DFT results

When HF-covered GaAs(110) (0.7 HF/nm², initially bare) (surface unit cell of 1.35 nm²) is calculated with r2SCAN+rVV10 (remark: from a provisional projection), the initial-state average ICOHP of the back bonds to As left unbroken, for surface Ga that gains 1 added F neighbors is -5.45 eV and the avg. ICOHP (Ga–As back bonds, intact), after modification, surface Ga bound to 1 added F is -4.85 eV.